{"formula": "amorphous oxide of Ga and Zn in the atomic ratio 2:1", "case": "Ga atom (bonded to 5 O at 1.89 to 1.98 Å), sample 3, generated by quenching, no defect introduced", "xc": "LAK on r²SCAN geometries", "remark": "such values missed their lab check; a learned potential made the glass; the sign means little, as η is near 1", "quadrupole coupling C_Q of ⁷¹Ga [MHz]": 7.2}
{"formula": "3C-silicon carbide", "case": "Co(Si), 3C polytype, charge 0, spin 1/2, about Cs symmetry, nucleus: Co with 4 C at 1.93 to 1.94 Å, part of the defect and with the most spin", "xc": "PBEsol on HSE06 geometries", "remark": "another electronic state than HSE06's", "net spin on the atom (in its Voronoi cell) [electrons]": 0.481}
{"formula": "gaseous SiFClBr2", "case": "name: dibromochlorofluorosilane", "xc": "G0W0@ωB97X-D3(BJ)//ωB97X-D3(BJ)", "binding energy of occupied level 7 (counted from the highest, with levels of like energy grouped) [eV]": 14.1, "binding energy of occupied level 8 (counted from the highest, with levels of like energy grouped) [eV]": 14.3, "binding energy of occupied level 9 (counted from the highest, with levels of like energy grouped) [eV]": 16.5, "binding energy of occupied level 10 (counted from the highest, with levels of like energy grouped) [eV]": 16.9, "binding energy of occupied level 11 (counted from the highest, with levels of like energy grouped) [eV]": 16.9, "binding energy of occupied level 12 (counted from the highest, with levels of like energy grouped) [eV]": 19.3}
{"formula": "the reaction Ru(dmbd)(CO)3* → Ru(dmbd)(CO)2* + CO* on Ru(0001) precovered with 7.5 NH per nm²", "case": "1.59 nm² cell, dmbd: 2,3-dimethylbutadiene", "xc": "rev-vdW-DF2", "remark": "this method missed its lab check on clean surfaces' barriers; a ligand is bound by another atom than usual; the layer has a lower arrangement that the search missed", "activation barrier from the adsorbed reactant [eV]": 0.14}
{"formula": "P diffusion along the Cu(111)/Ta-terminated WC-type TaN(0001) coincidence interface", "case": "4:3 coincidence cell, rotation angle 30°, TaN strained by -0.6% and -0.6%", "xc": "PBEsol", "remark": "the same calculation in r2SCAN missed its lab check; an idealized interface; may depend on the cell's width", "activation energy in the easiest direction minus the bulk's [eV]": -0.68, "activation energy in the easiest direction minus the bulk's, plus the segregation energy [eV]": -1.43}
{"formula": "amorphous oxide of In and Zn in the atomic ratio 1:1", "case": "O atom (bonded to 4 In at 2.11 to 2.27 Å) (the lower in coupling of 2 such), sample 6, generated by quenching, no defect introduced", "xc": "LAK on r²SCAN geometries", "remark": "such values missed their lab check; a learned potential made the glass", "quadrupole coupling C_Q of ¹⁷O [MHz]": -2.02}
{"formula": "α-cristobalite SiO2(101) with 4.9 single silanols per nm²", "case": "band of the O-H stretch of hydrogen-bonded OH bonded to Si (the higher in wavenumber of 2 such; one mode per cell) at the reacting site after the step Hf-O-H* + AlMe3 → Hf-O-AlMe2* + CH4 (earlier: HfCl4 binds at O-H and loses Cl as HCl, then H2O replaces the grafted group's Cl with OH, releasing HCl (three times)), 1.6 nm² cell", "xc": "r²SCAN+rVV10", "remark": "such values missed their lab check in r2SCAN+rVV10; the product may have lower forms", "harmonic wavenumber [cm-1]": 3535, "harmonic wavenumber with D in place of H [cm-1]": 2579}
{"formula": "amorphous oxide of Ga and Zn in the atomic ratio 1:2", "case": "Zn atom (bonded to 5 O; 2.94 Å from the defect) at an O vacancy holding two H (charge +2; as one H on metal and a hydroxyl; the missing O was bonded to 4 Zn; nearest metals Zn at 1.8 Å, Zn at 1.9 Å, Zn at 2.1 Å, Zn at 2.4 Å and Zn at 3.4 Å)", "xc": "LAK on r²SCAN geometries", "remark": "such values missed their lab check; a learned potential made the glass", "quadrupole coupling C_Q of ⁶⁷Zn [MHz]": 13.4}
{"formula": "cyclo[CCH(O)CH2CH2CCHCH2CH2] adsorbed on Rh(100)", "xc": "rev-vdW-DF2", "remark": "some starts fell apart, so it may be short-lived", "net Bader charge on the adsorbate [e]": -0.77, "work function change on adsorption (one adsorbate per 1.16 nm²) [eV]": -0.97, "highest harmonic wavenumber of the adsorbate [cm-1]": 2988}
{"formula": "SiHCl3 adsorbed on Ni-terminated δ-Ni2Si(100) (axes b < a < c) precovered with 5.7 Cl per nm²", "case": "slab area 1.05 × 10⁻¹⁴ cm² per cell", "xc": "optB88-vdW//rev-vdW-DF2", "remark": "the same calculation in rev-vdW-DF2 missed its lab check on clean surfaces", "adsorption energy (negative if bound) [eV]": -0.93}
{"formula": "c-indium(III) oxide", "case": "(V(In) + N(O)) complex, charge +1, spin 1/2, on the In site with 6 O at a mean 2.19 Å, about C1 symmetry, nucleus: In with 6 O at 2.12 to 2.30 Å, 3.04 Å from the atom with the most spin", "xc": "PBEsol on HSE06 geometries", "remark": "this charge is never the stable one; the isotropic part lacks core polarization", "isotropic ¹¹⁵In hyperfine coupling a [MHz]": 118, "axial ¹¹⁵In hyperfine coupling b (A∥ = a + 2b) [MHz]": 6.29}
{"formula": "Ti-doped tetragonal HfO2 (P42/nmc) with 12.5% of the cation sites substituted", "case": "coherent with the (001) plane of the polar phase at 0% biaxial strain, in its own most stable orientation, one SQS supercell (Hf28Ti4O64)", "xc": "HSE06 on r²SCAN+rVV10 geometries", "remark": "not checked against measurements; the tetragonal cell is distorted, and is tetragonal only on average", "calculated band gap (counting any defect levels) [eV]": 4.95}
{"formula": "surface reaction SiHCl3_ad → SiCl3_ad + H_ad on Si-terminated Mo3Si(110) in the presence of 16.3 coadsorbed O per nm²", "case": "slab area 1.35 × 10⁻¹⁴ cm² per cell", "xc": "r²SCAN+rVV10//rev-vdW-DF2", "remark": "the same calculation in rev-vdW-DF2 missed its lab check on clean surfaces' barriers; the surface itself rearranges; the layer rearranges into a lower form than its reference; counts from the reactant's rearranged layer; the top may be too high, as its layer is in a higher form than the reactant's; the search may have missed a lower arrangement of the layer; may include a further rebuilding of the surface; only an estimate, as no saddle converged", "activation barrier from the adsorbed reactant [eV]": 1.16}
{"formula": "ordered Hf0.5Zr0.5O2", "sg": "Pc", "case": "(Si(Hf) + La(Zr)) complex, polar orthorhombic phase, Hf and Zr in alternate (001) planes, charge -1, C1 symmetry, local vibrational mode: the 2nd highest of 3", "xc": "r²SCAN", "remark": "may lie within the host's longitudinal optical band", "share of the mode's kinetic energy (on an O 1.68 Å from the defect's Si)": 0.27, "share of the mode's kinetic energy (on the defect's Si)": 0.26, "share of the mode's kinetic energy (on an O 1.69 Å from the defect's Si)": 0.09}
{"formula": "orthorhombic Hf0.5Zr0.5O2(100) on amorphous SiO2", "case": "Si atom (bonded to 4 O at 1.58 to 1.78 Å; 2.6 Å from the defect's centre; 4.9 Å into the amorphous SiO2 from the interface) at an O vacancy (charge +2; 3.0 Å into the amorphous SiO2 from the interface) in a stack", "xc": "HSE06", "remark": "one small model of the interface; the alloy is an ordered stand-in", "intrinsic-atomic-orbital (IAO) charge of Si (ground state) [e]": 1.85}
{"formula": "reaction H2* → 2 H* on Al/Ir-terminated IrAl(110) precovered with 4.9 I per nm²", "case": "slab area 1.02 × 10⁻¹⁴ cm² per cell", "xc": "RPBE//rev-vdW-DF2", "remark": "not checked against measurements; it may split as it lands", "reaction energy (each species adsorbed separately) [eV]": -0.39}
{"formula": "dimer-reconstructed Si(100)-(2×1) surface with each dimer atom capped by one F", "case": "etch step (*Si)SiF3 → *SiF + SiF2(g) (SiF2 leaving; once the site has reacted with 2 F2; Ge in place of one of the site's Si neighbours), periodic surface cell, 1.18 nm² in area", "xc": "RPBE//r²SCAN+rVV10", "remark": "r2SCAN+rVV10 missed its lab check on barriers", "reverse barrier (from the adsorbed products) [eV]": 0.25}
{"formula": "amorphous In-Ga-Zn oxide (In:Ga:Zn = 3:2:1)", "case": "O atom (neighbours Ga at 1.96 Å (which has 5 O), Zn at 1.97 Å (4 O), Zn at 2.04 Å (5 O), In at 2.32 Å (6 O)), defect-free, quenched sample 3, 1 eV broadening, energy scale calibrated to ZnO's measured peak", "xc": "r²SCAN with half a core hole", "remark": "such values missed their lab check; a learned potential made the glass", "onset of the O K-edge absorption (where the cross-section reaches 0.25 Mb) [eV]": 531.62, "centroid of the O K-edge absorption (over 528 to 548 eV) [eV]": 539.00, "peak energy of the O K-edge absorption (1st of 3 peaks) [eV]": 533.8, "peak energy of the O K-edge absorption (2nd of 3 peaks) [eV]": 540.7, "peak energy of the O K-edge absorption (3rd of 3 peaks) [eV]": 544.9}
{"formula": "ZrO2", "sg": "Pca21", "case": "Na on Zr's site", "xc": "r²SCAN with HSE06 band edges", "remark": "the host's gap may be too narrow; the carriers probably lie mostly on the host's atoms", "transition level above valence band (+1/-1) [eV]": 1.09, "transition level below conduction band (+1/-1) [eV]": 4.41}
{"formula": "amorphous Si:H at 10 at.% H concentration (cell composition H12Si108)", "case": "one Xe atom, at one cell's bottleneck, in a ring of 12 Si atoms, centred 2.44 Å from the nearest atom of the undisturbed glass, closest contact Xe to Si 2.78 Å", "xc": "transition-state theory on r²SCAN+rVV10", "remark": "not checked against measurements; a learned potential made the glass; one of the path's saddles is unconfirmed, so the barrier may be too low; a lower path may be missing; uncertain by an order of magnitude or more; a real film may be far more permeable", "log10 of the permeability in mol/(m s Pa) (that cell's, dilute gas, 25 °C)": -123.0, "log10 of the permeability in mol/(m s Pa) (that cell's, dilute gas, 200 °C)": -82.9, "log10 of the permeability in mol/(m s Pa) (that cell's, dilute gas, 400 °C)": -62.6}
{"formula": "interstitial Au in amorphous Ta4N5", "case": "inserted into the largest voids, then relaxed, average over sites", "xc": "PBEsol on r²SCAN geometries", "remark": "the same calculation in r2SCAN missed its lab check; a learned potential made the glass; an estimate, as the glass settled further at some sites; single hops understate the barrier to diffusion", "solution energy at the easiest hop's saddle (against bulk Au) [eV]": 2.97}
{"formula": "Hf0.5Zr0.5O2 on SiO2/Si(001)", "case": "Si atom (bonded to 1 O at 1.68 Å and 3 Si at 2.39 to 2.49 Å; 1.3 Å from the defect's centre; 0.3 Å into the Si from the Si/SiO2 interface at the channel's upper face) at an O vacancy (charge 0; 0.1 Å into the amorphous SiO2 from the Si/SiO2 interface at the channel's upper face) in a stack", "xc": "r²SCAN ΔSCF on HSE06 geometries", "remark": "atoms' shifts narrowly missed their lab check; one small model of the interface; the frozen core made Si's shifts 12% too large in test molecules", "core-level Si 2p binding-energy shift (relative to the same atom without the defect) [eV]": -0.69}
{"formula": "clean m-HfO2(001)", "case": "F atom (bonded to B, and to Hf of the surface; F-B 1.45 Å, F-surface Hf 2.29 Å) of intact adsorbed BF3, adsorbed at a surface density of 0.95 × 10¹⁴ per cm²", "xc": "PBEsol ΔSCF on r²SCAN+rVV10 geometries", "remark": "its lab check passed, but had no case like this; the surface is metastable, as it has a lower form; partly dissociated, with a bond stretched by over 18%; at best metastable, as a reacted form is lower; a bond of the surface opens", "core-level F 1s binding energy (from the vacuum level of the adsorbate-free surface, calibrated to one measured line) [eV]": 692.15}
{"formula": "HfF4(-111)", "case": "reaction HfH4* → Hf vacancy + HfH4(g) at a top Hf atom (originally bonded to 6 F), 1.78 nm² cell", "xc": "ωB97M-V//r²SCAN+rVV10", "remark": "not checked against measurements", "desorption energy of the etch product [eV]": 3.66}